First-principles data

At the DFT-r2SCAN level, melt-quenched amorphous Al0.69Ti0.31O1.655 (remark: a learned potential made the glass) shows a zero-frequency dielectric constant of 14.2.